| formula | case | theory | remark | Si 2p core-level shift relative to the same atom in the defect-free structure [eV] |
|---|---|---|---|---|
| SiO2/Si(111) | Si atom (bonded to 4 Si at 2.34 to 2.35 Å; 2.6 Å from the defect's centre; 1.3 Å into the Si from the interface) at interstitial H (charge -1; 3.0 Å into the Si from the interface) in a stack | HSE06 ΔSCF | atoms' shifts narrowly missed their lab check; one small model of the interface; the frozen core made Si's shifts 12% too large in test molecules | -0.61 |